Simulation summary

When nitrogen replacing oxygen complexed with strontium replacing hafnium (N_O–Sr_Hf) in HZO [No. 7] (+1 charge state, polar o-phase, Hf and Zr ordered on alternate (001) planes, O site with O–Hf = 2.04–2.13 Å (×2) and O–Zr = 2.17 Å (×1)) is calculated with DFT-r2SCAN, the Bader effective charge of an individual O atom at a distance of 1.9 Å from the defect center is -0.91 e, the Bader effective charge of an individual O atom at a distance of 2.6 Å from the defect center is -0.96 e, the Bader effective charge of an individual Zr atom at a distance of 2.7 Å from the defect center is 2.58 e, the partial charge q from Bader analysis of one O atom 2.8 Å away from the defect center, the lower in signed value of 2 types there is -1.35 e, the q_Bader(O) for one atom 2.8 Å from the defect center (higher of 2 distinct values at this distance) is -1.29 e and the Bader effective charge of an individual O atom at a distance of 2.9 Å from the defect center is -1.35 e. When the reactant complex of the gas-phase ligand exchange Rh(Me-amd)(CO)2 + Al(CH3)3 → Rh(CH3)(CO)2 + Al(Me-amd)(CH3)2 (singlet; Me-amd: N,N'-dimethylacetamidinate) is calculated with ωB97M-V//ωB97X-D3(BJ) (remark: not checked against measurements), the enthalpy relative to the separated reactants at 298 K is -102.4 kJ/mol. We ran r2SCAN on HSE06 geometries on aluminum replacing hafnium complexed with niobium replacing hafnium (Al_Hf–Nb_Hf) in m-hafnium oxide (charge +1, spin 1/2, about C1 symmetry, nucleus: O with 3 Hf at 2.03 to 2.16 Å, 2.76 Å from the atom with the most spin) (remark: a lower, rearranged state exists; in a test radical the isotropic part was over 25% off the all-electron value) and found that its ¹⁷O isotropic hyperfine coupling constant is -11.4 MHz and its anisotropic ¹⁷O hyperfine coupling constant b (A∥ = a + 2b) is -9.56 MHz. When the reaction Si3H8* → SiH3SiH2SiH2* + H* on Si-terminated C54-TiSi2(111) precovered with 5.9 I per nm² (1.36 nm² cell) is calculated with harmonic transition-state theory on RPBE//rev-vdW-DF2 (remark: the surface itself rearranges; an adsorbed state may be short-lived; the layer has a lower arrangement that the search missed; the layer rearranges into a higher form than its reference, and a lower one may exist), the log10 k_b (s⁻¹ per site, unit coverages) at 300 °C is 8.7. We ran r2SCAN + T-matrix on platinum replacing gallium (Pt_Ga) in gallium arsenide (defect charge of +1) (remark: not checked against measurements; the defect's scattering is probably a little low; a charged defect's resonance can depend on the cell's size; rough, as its electronic state depends on the k-points; rough, as its distortion may be an artifact of one k-point; sensitive to a small gap between the defect's levels) and found that its lowest phonon scattering resonance frequency (sharp or broad) from phase-shift analysis is 0.93 THz. When (1-102)-oriented α-Al2O3 with 6.6 HF/nm² adsorbed on a previously adsorbate-free surface (A = 1.22 nm² per surface cell) is calculated with HSE06//r2SCAN+rVV10, the HOMO level of the slab's upper half relative to vacuum is -9.52 eV and the lowest unoccupied state in the upper half of the slab, referenced to the vacuum level is -2.55 eV. We ran DD-r2SCAN + one-dimensional multiphonon theory with HSE06 coupling on arsenic replacing nitrogen complexed with a nitrogen interstitial (As_N–N_i) in gallium nitride (spin-polarized, total moment 0 μB at charge state +3 and 1 μB at charge state +2) (remark: it has rearranged away from the named sites; one charge is never the lowest (negative U); one vibration describes it poorly; from an extrapolated curve; near or past the s-wave limit, so it only shows fast capture; such values missed their lab check badly, and real capture can be far faster) and found that its direct multiphonon-emission cross section for conduction-band electron capture at 300 K, q = +3 is 8.6e-13 cm². When the reaction In(CH3)3(g) → In(CH3)2* + CH3* (dissociative adsorption) at the two atoms of one dimer (bare Si and bare Si) on (2×1)-reconstructed Si(001) slab with the remaining surface sites capped by H atoms (lateral cell size 2.36 nm²) is calculated with rev-vdW-DF2//r2SCAN+rVV10 (remark: not checked against measurements), the E(pre-reaction complex) − E(surface) − E(gas-phase reactant) is -0.83 eV and the energy of reaction from isolated reactants to product is -3.03 eV. We ran rev-vdW-DF2 on the loss of one H atom from adsorbed (CH3)3CNH2 to the Mo(110) surface, leaving (CH3)3CNH* and H*, at an iodine precoverage of 5.3 atoms per nm² (lateral cell area: 1.12 nm²) (remark: the layer rearranges into a higher form than its reference, and a lower one may exist) and found that its length of the breaking N-H bond in the transition state is 1.50 Å, its modulus of the imaginary harmonic frequency of the transition structure on a rigid slab is 1262 1/cm, its total net Bader charge of the adsorbed species in the TS geometry is -0.36 e and its ZPE correction to the forward barrier is -0.22 eV. When an O atom (bonded to 3 In and 1 Ga; 2.75 Å from the defect) at an O vacancy holding two H (charge 0; as two H on metals; the missing O was bonded to 4 In; nearest metals In at 2.2 Å, In at 2.2 Å, In at 2.3 Å, In at 2.4 Å and Ga at 3.7 Å) in amorphous In-Ga-O with In:Ga = 2:1 is calculated with LAK on r2SCAN geometries (remark: such values missed their lab check; a learned potential made the glass), the ¹⁷O QCC (C_Q) is -2.54 MHz. When the reaction HfF* → Hf* + F* on Si-terminated HfSi(210) (axes b < c < a) is calculated with RPBE//rev-vdW-DF2 (remark: this method puts whole depositions too far uphill), the reaction energy relative to isolated adsorbed species, without coadsorbate interactions is 1.08 eV. When RuSi [Pm-3m] (in uniaxial strain normal to (110), lateral lattice held) is calculated with RPBE (remark: past the first instability in r2SCAN), the Cauchy stress at 9% tensile strain is 23.6 GPa, the Cauchy stress at 12% tensile strain is 27.8 GPa, the Cauchy stress at 15% tensile strain is 30.5 GPa, the Cauchy stress at 18% tensile strain is 31.9 GPa, the Cauchy stress at 21% tensile strain is 32.5 GPa and the Cauchy stress at 24% tensile strain is 32.3 GPa. When a Cl atom (in Cl2Si; bonded to Si, and to Si of the surface) of the adsorbed product of the step SiCl3* → SiCl2* + Cl* (earlier: Si2Cl6 dissociates at its bond to SiCl3; SiCl3 = trichlorosilyl) on clean β-Si3N4(0001) surface (at a coverage of 0.67/nm²) is calculated with HSE06 ΔSCF on r2SCAN+rVV10 geometries (remark: not checked against measurements; the surface is metastable, as it has a lower form; the product may have lower forms), the Cl 2p3/2 XPS chemical shift referenced to the Cl atom bonded to Si in the free Si2Cl6 molecule is -0.63 eV. We ran optB86b-vdW on r2SCAN geometries on ruthenium impurity atoms dissolved in niobium trialuminide [No. 139] (chemical potentials bounded by the elemental phases or spontaneous vacancy formation, competing compounds not considered) (remark: the same calculation in r2SCAN missed its lab check; this route is in doubt) and found that its activation energy for Al-vacancy-mediated diffusion at equilibrium under Nb-rich conditions, referenced to the most stable site is 2.74 eV and its activation energy for Al-vacancy-mediated diffusion at equilibrium under Al-rich conditions, referenced to the most stable site is 5.54 eV. When an O atom (bonded to 2 Ga and 1 Zn; 4.00 Å from the defect) at an O vacancy with one H 2.1 Å away (charge -1; as H on metal; the missing O was bonded to 1 Ga and 2 Zn; the metals nearest to the vacant site are Zn at 1.4 Å, Ga at 1.6 Å, Zn at 2.8 Å, Zn at 3.4 Å and Zn at 3.6 Å) in a-InGaZnO4 is calculated with LAK on r2SCAN geometries (remark: such values missed their lab check; a learned potential made the glass; metals trap two of the electrons, and in HSE06 such forms are almost never as stable as charge +1; the sign means little, as η is near 1), the ¹⁷O QCC (C_Q) is -4.27 MHz. We ran PBEsol on r2SCAN geometries on substitutional phosphorus on an tantalum site in a-Ru37Ta37N26 (mean across local environments, one per site) (remark: not checked against measurements; a learned potential made the glass; only 1 site gave a value; sites were chosen for an easy hop of the host's atom) and found that its E_bind to an adjacent Ta vacancy (> 0 for attraction) is 0.27 eV and its migration energy for exchange with a neighbouring Ta vacancy is 1.44 eV.